First-principles data

Compound; Space group; Method; Wavelength (dip in reflectance) [nm]; Reflectance (dip in reflectance) [%]
tetragonal Cu2DyGe2; I4/mmm; DFT (r2SCAN); 510; 44